Computed values

At the GFN1-xTB (tight binding) level, Si7C3 [#160] ((0001) in-plane biaxial strain of -1.5%) shows an atomic volume of 14.8 Å3/atom.
At the DFT-PBEsol level, chalcopyrite CuGaSe2 ((001) in-plane biaxial strain of -1.6%) (remark: without LO-TO splitting) shows an ω_max(Γ) of 250 cm-1. In experiments on unstrained CuGaSe2 (chalcopyrite, I-42d), the highest zone-centre phonon is 273 cm⁻¹ (single crystal, E mode, Raman).
According to GFN1-xTB (tight binding), Ge2SiC [P3m1] has an atomic volume of 18.2 Å3/atom.
According to MACE-MPA-0 (machine-learned potential), MoPt intermetallic [#123] (with the lattice vectors of CoPt) has a lowest zone-center optical phonon frequency (negative if imaginary) of 190.5 cm-1.
According to PET-OMAD-S (machine-learned potential), Mo2IrCu intermetallic [#25] has an atomic volume of 14.0 Å3/atom.
According to DFT-PBEsol, lead hafnium titanium oxide (Pb2HfTiO6) [#160] has an average electron effective mass of 1.17 m₀.
At the DFT (r2SCAN) level, WGeO4 [#52] ((010) in-plane biaxial strain of +1%) shows a computed electronic band gap of 1.58 eV.
According to DFT (LDA), Mg2Cd3STe4 [Cm] (-0.8% uniaxial strain along [010]) has an average electron effective mass of 0.10 m₀.
According to PET-OMat-S (machine-learned potential), RhCuAl intermetallic [#156] has a heat of formation of -0.29 eV per atom.
At the CHGNet 0.3.0 (machine-learned potential) level, calcium cadmium nickel oxide (CaCdNi4O8) [#216] shows an atomic volume of 11.7 Å3/atom.
At the r2SCAN+D3(BJ) level, AlBAs2 [R3m] shows a second-order elastic constant C33 of 244.7 GPa, a second-order elastic constant C44 of 57.71 GPa, a Poisson's ratio (Voigt–Reuss–Hill average) of 0.216, a calculated Vickers hardness (empirical relation) of 9.925 GPa, a longitudinal wave velocity of the polycrystalline aggregate of 6.492 km/s and a v_t (polycrystal) of 3.907 km/s.
According to r2SCAN+rVV10, VSn2 intermetallic [#181] has a density of states within about 0.2 eV of the Fermi energy of 0.242 states/eV per atom, a spin polarization near the Fermi level of -82.97 % and a maximum site-projected spin moment of 1.154 Bohr magnetons.
According to DFT (LDA), CdGeO2I2 [#25] has a heat of formation of -1.02 eV per atom.
At the PBE0 level, copper selenide (Cu2Se) [#224] shows a computed electronic band gap of 3.67 eV. As measured, Cu2Se (cubic, Fm-3m) has a band gap of 1.4 eV (indirect).
According to r2SCAN+rVV10, ordered In0.5Al0.5P [#160] (+2.4% strain along the [11-20] axis, no transverse cell relaxation) has a harmonic average of the effective mass of holes over crystal directions of 0.284 m₀, a strain energy per atom of 5.631 meV atom⁻¹ and a σ (uniaxial, tension positive) of 3.229 GPa.
According to DFT (r2SCAN), vanadium tantalum niobium oxide (VTa2NbO8) [#47] has a net magnetic moment μ of 0.22 μB/atom.
According to vdW-DF-cx, niobium phosphide (NbP2) [#139] (with the lattice vectors of NbAs2) has a density of states within about 0.2 eV of the Fermi energy of 0.498 states/eV per atom and an average v_F of 7.629 10⁵ m/s.
At the HSEsol level, indium aluminum selenide (InAlSe3) [#8] shows a computed lowest direct bandgap of 2.008 eV.
According to DFT-PBEsol, Co4NiIrCu2 intermetallic [#10] has a net magnetic moment μ of 0.93 μB/atom.
At the PET-MAD-S 1.6 (machine-learned potential) level, cubic PbZrO3 [#221] (remark: without LO-TO splitting) shows an ω_max(Γ) of 551 cm-1.
At the SevenNet-l3i5 (machine-learned potential) level, lead hafnium zirconium oxide (Pb3HfZr2O9) [#156] ((0001) in-plane biaxial strain of +1.5%) shows a strain energy per atom of 4.999 meV atom⁻¹ and a mean in-plane stress (negative in compression) of 3.506 GPa.
According to LDA (VWN), a 2D slab of ordered HfSe1.5Te0.5 (remark: doubtful) has a density of states within about 0.2 eV of the Fermi energy of 0.129 states/eV per atom.
At the PW91 level, WSiC2 [#6] (+1.5% strain along the [010] axis, no transverse cell relaxation) shows a density of states within about 0.4 eV of the Fermi energy of 0.359 states/eV per atom.
According to rev-vdW-DF2, GaBNAs [P3m1] (on the lattice of AlBNAs) has a nearest-neighbor distance averaged over all atoms of 2.086 Å and an average nearest-neighbor distance at the 9-coordinate Ga site of 2.732 Å.